First-principles data

Pt2Fe5Os (space group Cmmm) / r2SCAN meta-GGA / net magnetization: 1.94 Bohr magnetons per atom
PtRuMn6C2 (space group P4/mmm) / GGA-PBE (remark: doubtful) / net magnetization: 0.78 Bohr magnetons per atom
Ga4Cu4Gd3 (space group Cm) / PBE+U / net magnetization: 0.00 Bohr magnetons per atom
CuFeOTe (space group P4/nmm), +2.4% biaxial strain in the (001) plane / rev-vdW-DF2 / net magnetization: 0.94 Bohr magnetons per atom
Ba3ZrRu2O9 (space group P-3m1) / r2SCAN meta-GGA / net magnetization: 0.27 Bohr magnetons per atom
TaRuBa2O6 (space group P4/mmm), biaxially strained by +1% in the (001) plane / GGA-PBEsol / net magnetization: 0.12 Bohr magnetons per atom
RhCu (space group P-6m2) / GGA-PBE (remark: doubtful) / net magnetization: 0.00 Bohr magnetons per atom
TaFeBa2O6 (space group P4/mmm), +3% shear deformation between [001] and [110] / LAK / net magnetization: 0.49 Bohr magnetons per atom
Zn3CuO4 (space group C2/m), biaxially strained by -1.5% in the (001) plane / GGA-PBE / net magnetization: 0.12 Bohr magnetons per atom
RuTiSr2O6 (space group P4/mmm), at the lattice parameters of Ba2TiRuO6 / GGA-PBE / net magnetization: 0.03 Bohr magnetons per atom
CoRh (space group P-6m2) / PW91 / net magnetization: 0.93 Bohr magnetons per atom
VMoP2I2 (space group P-6m2), at 1 gigapascals / r2SCAN meta-GGA (remark: doubtful) / net magnetization: 0.50 Bohr magnetons per atom